Calculated properties

crystal	space group	functional	result
NaLa(O<sub>2</sub>)<sub>2</sub>	P-1, No. 2	HSE	computed direct gap E<sub>g</sub>^dir 5.35 eV
NaAlSnP<sub>2</sub>	P3m1, No. 156	HSE	computed direct gap E<sub>g</sub>^dir 2.03 eV
NaLi<sub>3</sub>TiTeSe<sub>3</sub>	Pnma, No. 62	HSE	computed direct gap E<sub>g</sub>^dir 2.87 eV; computed band gap with SOC 2.74 eV
IrAl	P2<sub>1</sub>3, No. 198	HSE	computed direct gap E<sub>g</sub>^dir 0.40 eV; computed band gap with SOC 0.00 eV
ScHfO<sub>3</sub>F	P2<sub>1</sub>/c, No. 14	HSE	computed direct gap E<sub>g</sub>^dir 5.49 eV
WP<sub>12</sub>O<sub>24</sub>	P-1, No. 2	HSE	computed direct gap E<sub>g</sub>^dir 4.41 eV; computed band gap with SOC 4.28 eV
BaAl<sub>2</sub>ON<sub>2</sub>	Pca2<sub>1</sub>, No. 29	HSE	computed direct gap E<sub>g</sub>^dir 2.59 eV
Tl<sub>2</sub>SiO<sub>5</sub>	Pnnm, No. 58	HSE	computed direct gap E<sub>g</sub>^dir 2.08 eV